Computed values

HSE06-D3(BJ)//r2SCAN+rVV10 with a ωB97M-V cluster correction predicts that the etch step (*Si)2(*SiH)Si(OCH3) + HF(g) → (*Si)2SiF(OCH3) + *SiH2 (HF breaking the Si-Si dimer bond) on dimerized Si(100)-(2×1) with one terminal Si-H bond per dimer atom (1.18 nm² cell) (remark: not checked against measurements) has a reactant adsorption energy (negative if bound) of -0.43 eV and an energy of reaction (infinitely separated reactants to product) of -1.56 eV.

HSE06-D3(BJ)//r2SCAN+rVV10 gives the etch step (*O)SiF3 + PF5(g) → *OPF4 + SiF4(g) (PF5 breaking the last Si-O back bond; once the site has reacted with 2 HF) on α-cristobalite SiO2(101) slab terminated by 4.9 single Si–OH groups per nm² of surface (1.63 nm² cell) (remark: not checked against measurements) a reactant adsorption energy (negative if bound) of -0.33 eV, a ΔE (separated reactants → separated products) of -0.14 eV, an energy of the adsorbed products relative to the separated reactants of -0.38 eV and an E_des of the gaseous product of 0.24 eV.